DFT-PBEsol predicts that WSr3O6 [C2/m] has a volume of 14.6 Å³/atom. DFT-PBEsol gives Ag2KCs3Sb2 [Pm] a volume of 38.5 Å³/atom. DFT-HSE06 gives Bi2Cd4O [I4/mmm] a volume of 23.9 Å³/atom. DFT-r2SCAN gives Zn2BeSeTe2 [P3m1] a mean electron effective mass of 0.16 m_e.